r²SCAN+rVV10 run on hydroxylated monoclinic HfO2(001) with 7.6 bridging OH/nm², reaction O-H* + Ta(NMe2)5 → O-Ta(NMe2)4* + HNMe2 (first ligand exchange), surface supercell of 1.06 nm² (remark: this method missed its lab check on barriers; the path ends above the lowest product, and the step's own rise may be far lower) finished: overall barrier height, largest energy difference between any state and a later, higher one, counting desorption = 0.23 eV
r²SCAN+rVV10 run on an α-In2Se3-type monolayer of GaInSeTe2 (Te-Ga-Se-In-Te from the bottom), the polar form is the one with its fourfold metal below, in the reversed form with its fourfold metal above, on the polar form's lattice (remark: not checked against measurements; the gap closes away from the polar form, so it's sensitive to the k-mesh; the reversed form is unstable) finished: total energy referenced to the polar state = 550.70 meV per 5-atom cell
PBEsol run on Co diffusion along the coincidence interface of Cu(111) with β-Si3N4(0001), lattices matched 9:1 by surface cells, in-plane rotation 0°, Si3N4 lattice strained to fit by -0.3% and -0.3% (remark: the same calculation in r2SCAN missed its lab check; an idealized interface) finished: Em of the Co–vacancy complex on Cu sites, ∥ [-101] = 1.53 eV, Em of the Co–vacancy complex on Cu sites, ∥ [1-21] = 1.53 eV, Em of the Co interstitial/interstitialcy along [-101] = 2.15 eV, Em of the Co interstitial/interstitialcy along [1-21] = 2.15 eV
r²SCAN+rVV10 run on wurtzite ZnO(10-10) with a hydroxylated surface: terminal OH 3.0 nm⁻², bridging OH 3.0 nm⁻², H2O 3.0 nm⁻², reaction O-H* + SiH3(NiPr2) → O-SiH3* + HNiPr2 (first ligand exchange), surface supercell of 1.34 nm² (remark: this method missed its lab check on barriers; a higher saddle may lie on the way; a lower path may exist; the saddle covers only a later part of the step; the saddle covers only part of the step; the saddle may be that of another motion) finished: reverse reaction barrier measured from an intermediate = 0.52 eV
HSE06 run on Si vacancy with added H near the interface of pseudomorphic Si0.75Ge0.25 on Si(001), located in Si, interface 1 at a distance of 3.4 Å (remark: one site in one model) finished: net spin magnetic moment in charge state +1 = 0.00 Bohr magnetons, shortest interatomic distance from the H atom to a bonded neighbour, Si, charge state +1 = 1.481 angstrom, IAO partial charge on H (charge state +1) = -0.09 e
r²SCAN+rVV10 run on acetylacetone (enol) adsorbed on fluorinated monoclinic ZrO2(001), with 7.5 bridging F per nm², non-dissociative adsorption, θ = 0.93 nm⁻² finished: adsorbate net charge from Bader analysis = 0.09 e, VL shift upon adsorption = -1.37 eV
HSE06 ΔSCF on r²SCAN+rVV10 geometries run on trimethylsilylated α-cristobalite SiO2(101) (2.4 OSiMe3/nm², 2.4 OH/nm²), C atom (in a molecule with no bond to the surface; bonded to 3 H and C) of intact adsorbed EtCOOH, adsorbed at an areal density of 0.61/nm² (remark: not checked against measurements; one of several forms of this termination; at best metastable, as a reacted form is lower) finished: ΔBE C 1s (ref. C bonded to 3 H and C in gas-phase EtCOOH) = -0.92 eV
r²SCAN+rVV10 run on β-Si3N4(0001) with NH2 and NH coverages of 6.0 and 6.0 nm⁻², band of the scissor of NH2 bonded to Hf and Si (mixed with the scissor of NH2 bonded to Hf; 4 modes per cell) at the reacting site before the step N-HfCl2(NH2)* + NH3 → N-HfCl(NH2)2* + HCl (earlier: HfCl4 binds at N-H and loses Cl as HCl, then NH3 replaces the grafted group's Cl with NH2, releasing HCl), simulation cell of 1.5 nm² finished: proportion of the band due to the named motion = 74 %
r²SCAN+rVV10 run on M-phase (P21/c) Hf0.5Zr0.5O2 (111) film with 5 layers of metal ions and vacuum on both sides, alternating Hf and Zr planes, 3 NH3 adsorbed per 49 Å² cell on each surface (remark: not checked against measurements) finished: average M–NH3 bond length for surface NH3 coordinated to 1 cation = 2.40 angstrom, mean Bader charge qB of surface NH3 ligands bound to 1 metal centre = 0.03 e, average bond length d_avg of surface O coordinated to 2 metal atoms = 2.05 angstrom, average Bader charge on surface O atoms bonded to 2 cations = -1.31 e, average bond length d_avg of surface O coordinated to 3 metal atoms = 2.13 angstrom, average Bader charge on surface O atoms bonded to 3 cations = -1.33 e
LAK on r²SCAN geometries run on amorphous 3:1:1 indium-gallium-zinc oxide, O atom (bonded to 3 In and 1 Zn; 3.09 Å from the defect) at an O vacancy holding one H (charge +1; as H on metal; the missing O was bonded to 2 In and 2 Zn; nearest metals Zn at 1.9 Å, Zn at 1.9 Å, In at 2.1 Å, In at 2.5 Å and Zn at 3.7 Å) (remark: such values missed their lab check; a learned potential made the glass) finished: ¹⁷O quadrupolar coupling constant C_Q = -1.47 MHz
r2SCAN run on bixbyite indium oxide, H in an interstitial position complexed with a N dopant on an O site, spin magnetic moments of 1 and 0 μB in charge states +3 and +2, respectively, metastable in charge state +2 (remark: it has rearranged away from the named sites; one charge is never the lowest (negative U); the pair isn't bound at some charges) finished: ΔQ (+3/+2) = 3.10 amu^½ Å, ΔR_max between charge states +3 and +2 = 0.24 angstrom
HSE06 ΔSCF on r²SCAN+rVV10 geometries run on buckled-dimer Si0.5Ge0.5(100)p(2×2) surface without adsorbates, N atom (in N2, which has no bond to the surface; bonded to N; one of 2 alike) of reacted N2O (split into N2 (with no bond to the surface) and O (on Si)), adsorbed at an areal density of 0.82/nm² (remark: not checked against measurements; one random arrangement of the alloy; other products may be lower; less sure, as electrons probably drifted into a level that the hole pulls down; a charge-transfer final state, so the main line may lie higher) finished: N 1s BE shift (reference: N attached to N in N2O vapor) = -2.33 eV
DD-r²SCAN run on beta-gallium oxide (space group C2/m, monoclinic), Na dopant on a Ga site, Ga site type: 6 × O at mean 2.00 Å, spin polarization 0 μB at q = 0 and 1 μB at q = -1 finished: ΔQ (0/-1) = 5.74 amu^½ Å, ΔR_max between charge states 0 and -1 = 0.79 angstrom
r2SCAN run on wurtzite aluminum nitride, S dopant on a N site complexed with a C dopant on a N site, charge +1, Cs symmetry, atom: the defect's C, with 4 Al as neighbours finished: Einstein frequency along the stiffest axis (all other atoms fixed) = 733 cm^-1, Einstein wavenumber along the intermediate principal axis (all other atoms fixed) = 717 cm^-1, single-atom vibrational frequency in the softest direction with all other atoms frozen = 562 cm^-1
r²SCAN on HSE06 geometries run on 4H-silicon carbide, F dopant on a C site complexed with antisite C on the Si sublattice, 4H polytype, charge 0, spin 1/2, on the hexagonal site of Si and the quasi-cubic site of C, about Cs symmetry, nucleus: C with 1 C at 1.57 Å and 3 Si at 1.90 to 1.95 Å, 1.57 Å from the atom with the most spin, mean of 2 alike (remark: in a test radical the isotropic part was over 25% off the all-electron value) finished: A_iso(¹³C) = -16.0 MHz, b(¹³C) (where A∥ = a + 2b) = 1.61 MHz
r2SCAN run on Gd:Hf0.5Zr0.5O2 in the antipolar Pbca phase, 12.5 cation% Gd, with compensating V_O on 3.12% of O sites, film constrained in plane to the (111) net of the polar phase, biaxially strained by +2%, own lowest-energy orientation, alloy modeled by one Hf14Zr14Gd4O62 SQS (remark: not checked against measurements) finished: shortest axis of the pseudocubic unit cell = 5.133 angstrom, intermediate pseudo-cubic cell parameter = 5.189 angstrom, longest edge of the pseudocubic cell = 5.296 angstrom
HSE06 ΔSCF on r²SCAN+rVV10 geometries run on chlorine-passivated Si(100)-2×1 surface with a single Cl on every dimer atom, Ta atom (in F5Ta; bonded to 5 F, and to Cl of the surface) of reacted TaF5 (turned into ClF5Ta (with Cl from the slab, on Si)), adsorbed at an areal density of 0.85/nm² (remark: its lab check passed, but had no case like this; its calibration, in a metal, may not carry over; other products may be lower; less sure, as electrons probably drifted into a level that the hole pulls down; less sure for a transition metal in a compound) finished: Ta 4f7/2 core-level binding energy (CLBE, from the surface's pre-adsorption vacuum level, aligned to one measured peak) = 33.62 eV
HISS run on an O vacancy with added 2 F near the interface of Al-doped HfO2/SiO2 on Si(001), 0.5 Å into the amorphous SiO2 from interface 2, the first interface of SiO2 with HfO2 (remark: one site in one model; not checked against measurements) finished: E_bind(2 F) referenced to free atoms, positive for binding, q = 0 for both initial and final states = 10.32 eV, binding energy relative to 2 free F atoms (positive if bound), Fermi level at the VBM of Si = 10.32 eV, E_bind (positive = bound) referenced to 2 F atoms in vacuum, EF = (E_VBM + E_CBM)/2 of Si = 10.32 eV, binding energy relative to 2 free F atoms (positive if bound), Fermi level at the CBM of Si = 10.32 eV
TASK on r²SCAN+rVV10 geometries run on MFM capacitor at 0 V (ferroelectric: Pca21 Hf0.5Zr0.5O2 (111), both electrodes: Rh (111)), 6 cation planes thick, ordered alloy, fcc Rh strained to fit the film, abrupt single-domain model, polarization counted from cubic fluorite, with 1/2 H added for each outermost cation at its top interface, polarized toward the top interface (remark: not checked against measurements) finished: n-type Schottky barrier shift at the top interface with respect to the stoichiometric case = 0.01 eV
r²SCAN+rVV10 run on Co/Mo(110) (single adatom, 3% biaxial compression) (remark: functionals disagree on its spin) finished: minimum adatom–Mo distance at the TS of the lowest-barrier hop = 2.41 angstrom, adatom z coordinate at the saddle point of the easiest hop, with the clean surface's topmost atom at z = 0 = 1.97 angstrom, Bader charge at the saddle point for the most favorable hop = -0.11 e, absolute Hirshfeld spin moment of the adatom at the saddle point of the easiest hop = 2.04 Bohr magnetons
RPBE on r²SCAN geometries run on an extra Be atom in amorphous Ni50Zr50, relaxed from the largest voids, mean over sites (remark: not checked against measurements; a learned potential made the glass; other atoms move most in some hops) finished: solution energy at the transition state of the lowest-barrier hop (bulk Be reference) = 0.51 eV
r2SCAN run on normal spinel magnesium aluminate, Au dopant on a Mg site finished: nearest-neighbor Au-O distance (charge state +2) = 1.92 angstrom, magnitude of the Au displacement from its lattice site for defect charge +2 = 0.52 angstrom, nearest-neighbor Au-O distance (charge state 0) = 1.99 angstrom, magnitude of the Au displacement from its lattice site for defect charge 0 = 0.35 angstrom, nearest-neighbor Au-O distance (charge state -1) = 2.15 angstrom, magnitude of the Au displacement from its lattice site for defect charge -1 = 0.02 angstrom
PBEsol run on Ar diffusion along the Σ11 symmetric tilt grain boundary of fcc Rh with boundary plane (113) and tilt axis [1-10] (remark: the same calculation in r2SCAN missed its lab check) finished: ΔE_sub of Ar relative to the most stable Ar state there = 0.07 eV, substitutional argon–rhodium vacancy pair energy relative to the most stable argon state there = 0.00 eV
PBEsol ΔSCF on r²SCAN+rVV10 geometries run on hydroxylated hexagonal La2O3(0001) with a surface OH concentration of 10.0 × 10¹⁴ cm⁻², O atom (in C4H13HfN2O; bonded to H and Hf; accepting an H bond from O) of the adsorbed product of the step O-Hf(NMe2)3* + H2O → O-Hf(NMe2)2(OH)* + HNMe2 (earlier: Hf(NMe2)4 binds at O-H and loses NMe2 as HNMe2), adsorbed at an areal density of 0.83/nm² (remark: its lab check passed, but had no case like this; one of several forms of this termination; the surface is metastable, as it has a lower form; the substrate's O line converged slowly; the product may have lower forms; a little less sure, as it converged slowly) finished: O 1s core-level shift with respect to the substrate line = 2.06 eV
HSE06 run on ordered GeSe0.25S0.75 (space group P-1, triclinic), Sn dopant on a Ge site, atomically ordered alloy, substitution at the 2i Wyckoff site, 3 neighbouring S atoms, average site–S distance 2.44 Å finished: nearest-neighbor Sn-S distance (charge state 0) = 2.63 angstrom, magnitude of the Sn displacement from its lattice site for defect charge 0 = 0.16 angstrom
r2SCAN run on InGaZnO4 (space group P2/m), Si on Ga's site next to interstitial F, with its cations ordered, net spin 1 μB at charge +1 and 0 μB at charge 0, in a metastable form at charge 0 (remark: the same atoms are lower as another defect; one charge would lose its carrier to a band; this method missed its lab check) finished: (1+/0) donor level above the valence band = -0.13 eV, (1+/0) donor level below the conduction band = 1.92 eV
harmonic transition-state theory on r²SCAN+rVV10//rev-vdW-DF2 run on the reaction Ti(CH3CH(CH3)O)4* → Ti(CH3CH(CH3)O)3(CH3C(CH3)O)* + H* on Si/Ti-terminated C54-TiSi2(131) (axes a < b < c) (remark: the same calculation in rev-vdW-DF2 missed its lab check on barriers) finished: log10 of the forward rate coefficient in s⁻¹ at 200 °C = 0.6, log10 of the forward rate coefficient in s⁻¹ at 300 °C = 2.8, log10 of the forward rate coefficient in s⁻¹ at 400 °C = 4.2, log10 of the reverse rate constant in s⁻¹ at 300 °C, per site at unit coverages = 5.2, base-10 logarithm of the reactive sticking coefficient at 300 °C = 0.0
harmonic transition-state theory on optB88-vdW//rev-vdW-DF2 run on Si2H6(ads) → SiH3SiH2(ads) + H(ads) on iPr-amd-precovered (1.3 nm⁻²) Ni/Si-terminated NiSi(111), 1.54 nm² cell, iPr-amd: N,N'-diisopropylacetamidinate (remark: the same calculation in rev-vdW-DF2 missed its lab check on clean surfaces' barriers; the layer rearranges into a higher form than its reference, and a lower one may exist; the barrier may be far too high, as the top wasn't joined to the reactant; any barrier to entering the layer is left out; no saddle, as the path falls straight to the products) finished: common logarithm of the reaction probability per surface collision from the gas phase at 300 °C, layer blocking not included = -2.0
RPBE run on ZnTe (space group F-43m), in shear on (111) along [-1-12], other stresses relaxed finished: true stress in shear at 1.4% strain = 0.24 GPa, true stress in shear at 3.5% strain = 0.62 GPa, true stress in shear at 7% strain = 1.30 GPa, true stress in shear at 10.5% strain = 2.00 GPa, true stress in shear at 14% strain = 2.73 GPa, true stress in shear at 17.5% strain = 3.43 GPa
HSE06 run on tungsten substituting for gallium together with added fluorine near the amorphous HfO2/amorphous InGaZnO4 interface, z = 1.4 Å into amorphous InGaZnO4, with z = 0 at interface 1 (remark: one site in one model) finished: net spin magnetic moment in charge state +2 = 0.00 Bohr magnetons
r2SCAN run on trigonal yttrium oxyfluoride, Be dopant on an Y site finished: nearest-neighbor Be-F distance (charge state +3) = 1.59 angstrom, magnitude of the Be displacement from its lattice site for defect charge +3 = 1.08 angstrom, nearest-neighbor Be-O distance (charge state +1) = 1.60 angstrom, magnitude of the Be displacement from its lattice site for defect charge +1 = 0.79 angstrom, nearest-neighbor Be-O distance (charge state -1) = 1.61 angstrom, magnitude of the Be displacement from its lattice site for defect charge -1 = 1.03 angstrom
transition-state theory on rev-vdW-DF2//r²SCAN+rVV10 run on clean GaAs(111)A-2×2, reaction Al(CH3)3(g) → Al(CH3)2* + CH3* (dissociative adsorption; Al(CH3)2 goes to the As atom and CH3 to the Ga atom) at two bonded surface atoms (bare Ga and bare As), 1.66 nm² cell (remark: r2SCAN+rVV10 missed its lab check on barriers) finished: log₁₀ of the rate of crossing the barrier from the gas, per free site, in s⁻¹, at p = 1 Torr and T = 400 °C = 1.8, log₁₀ of the rate of crossing the barrier from the gas, per free site, in s⁻¹, at p = 1 Torr and T = 550 °C = 1.4, log₁₀ of the rate of crossing the barrier from the gas, per free site, in s⁻¹, at p = 1 Torr and T = 700 °C = 1.1, base-10 logarithm of the rate constant (s⁻¹) at 400 °C, with the adsorbed state as the initial state = 11.4, base-10 logarithm of the rate constant (s⁻¹) at 550 °C, with the adsorbed state as the initial state = 11.6, base-10 logarithm of the rate constant (s⁻¹) at 700 °C, with the adsorbed state as the initial state = 11.8